First-principles data

According to r²SCAN, Ag2 Be1 O4 Si1 (space group I-4) has a formation energy of -1.93 eV per atom.